DFT results

r2SCAN on r2SCAN+rVV10 geometries gives a Cl atom (in Cl3Ge; bonded to Ge; one of 3 alike) of reacted GeCl4 (split into Cl3Ge (on O) and Cl (on Hf)) on amorphous HfO<sub>2</sub> surface at a coverage of 6.7 OH per nm² (coverage 0.84 × 10¹⁴ cm⁻²) (remark: one small patch, and a learned potential made the glass; other products may be lower) a Bader effective charge of chlorine in the ground state of -0.48 e, a Bader charge of Cl with the core hole (hole charge included) of 0.16 e, a ΔN<sub>Bader</sub> of the adsorbate (core-hole state minus ground state, overestimates charge transfer) of 0.19 and a range (max − min) of Cl 2p3/2 shifts over like atoms in the initial-state approximation of 0.14 eV.